With harmonic transition-state theory on rev-vdW-DF2, we obtain for the dissociation of adsorbed CH$_{3}$Br into adsorbed CH$_{3}$ and Br on W(110) (remark: this method missed its lab check on barriers) a log10 of the forward rate constant in s⁻¹ (200 °C) of 10.7, a log10 of the forward rate constant in s⁻¹ (300 °C) of 11.2, a log10 of the forward rate constant in s⁻¹ (400 °C) of 11.5, a log10 of the backward rate constant in s⁻¹ (300 °C, per site at unit coverages) of -9.1 and a log10 of the reaction probability per collision from the gas (300 °C) of 0.0.
With HSE06, we obtain for a complex of Mn replacing Ga and a N monovacancy in GaN (charge +2, spin 3/2, about Cs symmetry, nucleus: Ga with 4 N at 1.93 to 1.98 Å, 3.08 Å from the atom with the most spin, mean of 2 alike) (remark: may be spin-contaminated) a quadrupole coupling eQVzz/h of ⁶⁹Ga of 10.7 MHz, a field-gradient asymmetry η of 0.50, a net spin on the atom (in its Voronoi cell) of 0.008 electrons, a net s spin on the atom (in its PAW sphere) of 0.003 electrons, a net p spin on the atom (in its PAW sphere) of 0.005 electrons and a net d spin on the atom (in its PAW sphere) of 0.001 electrons.